Computed values

DFT-r2SCAN run on Hf2Nb2Zn (space group #139) finished: electronic density of states near the Fermi level (within about 0.2 eV) = 0.958 states/eV per atom
DFT-PBEsol run on Ti3VAl2N2 (space group P3m1), (11-20) surface, 7.3 Å film finished: electronic density of states near the Fermi level (within about 0.2 eV) = 0.641 states/eV per atom
DFT-HSE06 run on TiIn, (001)-oriented film, about 10 Å thick ({10-10} on the underlying hexagonal axes), with Cd for the outermost In finished: electronic density of states near the Fermi level (within about 0.2 eV) = 0.389 states/eV per atom, degree of spin polarisation around E_F = -19.31 %, maximum local spin moment = 1.530 μB
optB88-vdW run on Sr2Ag2Ga (space group #15) finished: electronic density of states near the Fermi level (within about 0.2 eV) = 0.622 states/eV per atom
DFT-HSE06 run on BaFeSi3, (100)-oriented film, about 8 Å thick (on the ordered crystal's own axes), with Cu for the outermost Fe finished: electronic density of states near the Fermi level (within about 0.2 eV) = 0.334 states/eV per atom
DFT-HSE06 run on Ni5Cu (space group P4/mmm), (101) surface, 4.8 Å film finished: electronic density of states near the Fermi level (within about 0.2 eV) = 0.298 states/eV per atom, degree of spin polarisation around E_F = -23.39 %, maximum local spin moment = 1.107 μB
HISS+SOC run on HfPd2Cu (space group #139), (100) slab, 3.9 Å film (remark: doubtful) finished: electronic density of states near the Fermi level (within about 0.2 eV) = 0.645 states/eV per atom
rVV10 run on TaPtS2Se2 (space group Cm), sheet, 3 layers finished: electronic density of states near the Fermi level (within about 0.2 eV) = 0.609 states/eV per atom
BLYP run on Mg3PtAu2 (space group P4/mmm), (101) surface, 9.1 Å film finished: electronic density of states near the Fermi level (within about 0.2 eV) = 0.346 states/eV per atom
HSE06+D3(BJ) run on AuBi2F12 (space group #2), nanosheet, 1 layer finished: electronic density of states near the Fermi level (within about 0.2 eV) = 0.202 states/eV per atom
DFT-r2SCAN run on MoMnIrSi (space group #216), (110) slab, 8.4 Å film (remark: doubtful) finished: electronic density of states near the Fermi level (within about 0.2 eV) = 0.531 states/eV per atom, degree of spin polarisation around E_F = 22.23 %, maximum local spin moment = 3.691 μB
DFT-HSE06 run on SrAg2GaSi, (100)-oriented film, about 9 Å thick (on the ordered crystal's own axes), with Au for the outermost Ag finished: electronic density of states near the Fermi level (within about 0.2 eV) = 0.242 states/eV per atom
DFT-r2SCAN run on NaPdTl2F6 (space group #139), (100) slab, 11.9 Å film finished: electronic density of states near the Fermi level (within about 0.2 eV) = 0.507 states/eV per atom
HISS run on W3GeSi5 (space group I4mm) finished: electronic density of states near the Fermi level (within about 0.2 eV) = 0.052 states/eV per atom
r²SCAN+D3(BJ) run on ZrV4Ru5 (space group #123) finished: electronic density of states near the Fermi level (within about 0.2 eV) = 1.029 states/eV per atom
DFT-r2SCAN run on Al5Si (space group P-62m), (10-10) surface, 4.2 Å film (remark: doubtful) finished: electronic density of states near the Fermi level (within about 0.2 eV) = 0.471 states/eV per atom
DFT-r2SCAN run on BaYZn2Ge2, (11-20) film, about 8 Å thick (on the ordered crystal's own axes), with Cd for the outermost Zn finished: electronic density of states near the Fermi level (within about 0.2 eV) = 0.595 states/eV per atom
DFT-PBEsol run on TiRuAgAl (space group #119), (100) slab, 5.6 Å film finished: electronic density of states near the Fermi level (within about 0.2 eV) = 0.816 states/eV per atom
MGGAC run on MgTiAu4 (space group #123), (101) slab, 12.7 Å film finished: electronic density of states near the Fermi level (within about 0.2 eV) = 0.754 states/eV per atom
SOGGA run on LaZrCu (space group #63), (001) slab, 4.9 Å film finished: electronic density of states near the Fermi level (within about 0.2 eV) = 1.575 states/eV per atom
DFT-r2SCAN run on BaAg2Al2 (space group #139) finished: electronic density of states near the Fermi level (within about 0.2 eV) = 0.528 states/eV per atom
DFT-PBEsol run on NbMnAs (space group #189), (10-10) slab, 11.1 Å film (remark: not the ground state; doubtful) finished: electronic density of states near the Fermi level (within about 0.2 eV) = 0.800 states/eV per atom, degree of spin polarisation around E_F = -16.74 %, maximum local spin moment = 2.962 μB
DFT (LDA) run on SrMgPd2 (space group #166), (11-20) slab, 4.5 Å film finished: electronic density of states near the Fermi level (within about 0.2 eV) = 0.560 states/eV per atom
r²SCAN+SOC run on BaPt4Al4 (space group #87), (001) slab, 9.2 Å film (remark: doubtful) finished: electronic density of states near the Fermi level (within about 0.2 eV) = 0.521 states/eV per atom